With r²SCAN+rVV10, we obtain for antiparallel bilayer ZrSe2 sliding from AbC AcB to AbC BaC stacking (at -2% biaxial strain, sites lettered from the bottom, anions in capitals) (remark: not checked against measurements) a lattice constant (fixed at the lone layer's with this strain) of 3.716 Å, a change in the electrostatic potential step (vacuum above minus below) of -155.8 mV, a switchable 2D polarization (half the magnitude of the change in the vertical dipole per area) of 0.690 pC/m, an interlayer binding energy of 17.38 meV/Å², a sliding barrier of 12.59 meV per unit cell and a sliding barrier per area of 1.053 meV/Å².